Simulation summary

Task: estimate the HSE06 hybrid DFT result for Al2O3/Ge(001) interface with a nearby oxygen vacancy (Al2O3/Ge(001) interface 1 (upper Ge face), 0.4 Å into the a-Al2O3, site coordinated by 1 Al and 2 Ge) (remark: one site in one model; one charge is only metastable; includes a wider rearrangement of the stack; the carrier is trapped on other atoms nearby; its rebonding leaves an atom further out short of a bond; not converged with the cell's size; this method missed its lab check; includes rebonding).
Answer: ε_vert(-1→0) − EV(Ge) 0.15 eV, lattice relaxation energy following the vertical -1 → 0 transition 1.02 eV and mass-weighted distortion ΔQ (0/-1) 25.1 amu^½ Å